Compound & Symmetry & Case & Theory & Result \\
\hline
rhombohedral Ba1 O6 Ti1 Y2 & R3 & - & DFT (r2SCAN) & mass density 5.56 g/cc; cohesive energy per atom 6.73 eV/atom \\
orthorhombic As2 Ge1 S5 & Pnna & - & r²SCAN+rVV10 & mass density 3.30 g/cc; ΔE vs. competing phases 35 meV atom⁻¹; cohesive energy per atom 3.42 eV/atom \\
orthorhombic Ge1 La2 O6 Sr1 & Pna21 & NM calculation & r²SCAN+U & mass density 6.55 g/cc \\
triclinic F8 H2 Mo1 & P1 & - & r²SCAN+rVV10 & mass density 3.09 g/cc; ΔE vs. competing phases 42 meV atom⁻¹; cohesive energy per atom 3.91 eV/atom \\
BePtSe3 & P3m1 & - & r²SCAN+rVV10 & mass density 7.43 g/cc; ΔE vs. competing phases 15 meV atom⁻¹; cohesive energy per atom 4.25 eV/atom; density of states at the Fermi level 0.08 per eV per atom \\
Li3O & P-3m1 & - & DFT (r2SCAN) & mass density 1.35 g/cc; ΔE vs. competing phases 20 meV atom⁻¹; cohesive energy per atom 3.36 eV/atom; density of states at the Fermi level 0.11 per eV per atom \\
rhombohedral Fe3 Si1 Sn1 & R-3m & - & DFT (r2SCAN) & mass density 7.13 g/cc; ΔE vs. competing phases 121 meV atom⁻¹; cohesive energy per atom 4.44 eV/atom; density of states at the Fermi level 0.42 per eV per atom \\
monoclinic Mo1 Te1 & C2/m & - & r²SCAN+rVV10 & mass density 7.05 g/cc; cohesive energy per atom 4.50 eV/atom; density of states at the Fermi level 0.355 per eV per atom \\
rhombohedral Bi2 S1 Sb2 Se2 & R-3m & - & r²SCAN+D4 & mass density 6.86 g/cc; ΔE vs. competing phases 11 meV atom⁻¹; density of states at the Fermi level 0.02 per eV per atom \\
ZnTaN2 & P3m1 & - & DFT (r2SCAN) & mass density 8.76 g/cc; ΔE vs. competing phases 109 meV atom⁻¹; cohesive energy per atom 5.54 eV/atom; density of states at the Fermi level 0.13 per eV per atom \\
tetragonal Al1 Li1 Pt2 & I4/mmm & - & DFT (r2SCAN) & mass density 13.20 g/cc; ΔE vs. competing phases -60 meV atom⁻¹; cohesive energy per atom 5.15 eV/atom; density of states at the Fermi level 0.17 per eV per atom \\
Fe8O9(OH)6 & C2/m & - & r²SCAN+U+rVV10 & mass density 4.14 g/cc \\